DFT results

- (010)-oriented orthorhombic Rh₃BO₆ surface (Pnma): DFT (r2SCAN) γ_surf 1.65 J/m²
- CuReO4 (Fd-3m), (331) surface: r2SCAN+U+rVV10 γ_surf 0.34 J/m²
- monoclinic terbium lutetium iron silicide (TbLu₃Fe₄Si₈) (Pm), (121)-oriented surface, ISPIN = 1: DFT (r2SCAN) γ_surf 1.64 J/m²
- (113)-oriented orthorhombic Zr₃GeO₈ surface (Fmm2): DFT (r2SCAN) γ_surf 1.25 J/m²
- monoclinic AlNbO4 (C2/m), (001) surface: DFT (r2SCAN) γ_surf 0.89 J/m²
- Mg4ZnS5 (I4/m), (001) surface: r2SCAN+rVV10 γ_surf 0.62 J/m²
- (101̄2)-oriented hexagonal Sr₁₀O₂₅As₆ surface (P6̄): DFT (r2SCAN) (remark: perhaps lowered by a distortion) γ_surf 0.78 J/m²
- AgCd11Zn4Te15F (Cm), (110) surface: DFT (r2SCAN) γ_surf 0.26 J/m²
- cubic lanthanum palladium sulfide (LaPd₃S₄) (Pm3̄n), (110)-oriented surface: DFT (LDA) γ_surf 1.04 J/m²
- monoclinic lanthanum scandium tungsten nitride (LaScW₂N₆) (C2/c), (010)-oriented surface: DFT (r2SCAN) γ_surf 1.16 J/m²
- TaAlSi (Fdd2), (111) surface: DFT (r2SCAN) γ_surf 2.02 J/m²
- Sc2Hf3Co3Cu2Sn2Sb3 (R3m), (0001) surface, no spin: DFT (r2SCAN) (remark: may be polar) γ_surf 1.56 J/m²
- monoclinic sodium copper titanium oxide (NaCuTiO₃) (C2/m), (111)-oriented surface: DFT (r2SCAN) γ_surf 0.53 J/m²
- triclinic calcium zirconium oxide (Ca₂Zr₃O₈) (P1̄), (201)-oriented surface: DFT (r2SCAN) γ_surf 1.02 J/m²
- (0001)-oriented trigonal rubidium hexafluorotitanate surface (P3̄m1): r2SCAN+U+rVV10 γ_surf 0.27 J/m²
- (113̄)-oriented monoclinic Zn₈Cd₇GdAsTe₇Se₈ surface (Cm): r2SCAN+rVV10 γ_surf 0.49 J/m²